[PET-OMat-S (machine-learned potential)] GaAl2Fe3 (P-3m1): bulk modulus = 167 GPa
[DFT (PBEsol)] Hg3Mg3Se5Te (P3m1): bulk modulus = 47 GPa
[MACE-MPA-0 (machine-learned potential)] GaCrMgO4 (Imma) (remark: not the ground state): bulk modulus = 177 GPa
[PET-OMAD-S (machine-learned potential)] ordered GaP0.4As0.4Sb0.2 (R3m): bulk modulus = 65 GPa